Simulation summary

C17H15NO4 (P1), at 3 GPa; HSE06+D3; maximum first-shell O–neighbour separation r_max 1.231 Å; volume strain ε_V -13.89 %
alpha-Bi2O3 (P2_1/c, #14), +2% uniaxial strain along [100], other dimensions held; DFT-r2SCAN; mean distance to the closest neighbouring atom 2.159 Å; minimum first-shell distance around Bi 2.131 Å; maximum first-shell Bi–neighbour separation r_max 2.867 Å
CoIn (Pm-3m, #221); SevenNet-0 (machine-learned potential); bulk elastic modulus 139 GPa
Bi2CuK4Rb (R-3m, #166); DFT-PBEsol; frequency of the lowest Γ-point optical mode (negative values denote imaginary frequencies) 28.35 1/cm
SrSnSe3 (Pm-3m); DFT-HSE06; density of states within about 0.2 eV of the Fermi energy 0.369 states/eV per atom
Al2TiO5 (Pnnm), at 20 GPa; MS2; average electron effective mass 1.93 m0
CO2-III, at 4 GPa; r2SCAN+D3(BJ); average electron effective mass 1.24 m0
BaCuLaS2Se (Cmcm, #63); SevenNet-l3i5 (machine-learned potential); formation energy from the elements -1.7 eV/atom
Br6CdPb2 (R-3m, #166); r2SCAN0; calculated band gap 4.3 eV
ClLaO4Sb2 (P4/mmm, #123); N12; frequency of the lowest Γ-point optical mode (negative values denote imaginary frequencies) 38.15 1/cm
Fe3CoPdNi (P3m1); PBEsol+DMFT; calculated band gap 0.0 eV
KLaO6Sn2 (P4/mmm, #123), -1.2% uniaxial strain along [100]; DFT-PBEsol; volume 13 Å³ per atom